DFT results

Compound & Symmetry & System & Method & Remark & Result \\
\hline
HfSnTe4 & C2/m & - & DFT (LDA) & doubtful & density of states within about 0.2 eV of the Fermi level 0.402 states/eV per atom \\
tetragonal BaMgCu & #129 & +2% biaxial strain in the (001) plane & DFT-PBEsol & - & density of states within about 0.2 eV of the Fermi level 0.803 states/eV per atom; mean in-plane stress, positive in tension 0.291 GPa \\
tetragonal BaLaTi$_2$O$_6$ & #123 & - & DFT-PBEsol & - & density of states within about 0.2 eV of the Fermi level 0.260 states/eV per atom \\
monoclinic Ti$_4$AsSb$_2$Bi & #10 & - & MS-B86bl & - & density of states within about 0.2 eV of the Fermi level 0.644 states/eV per atom \\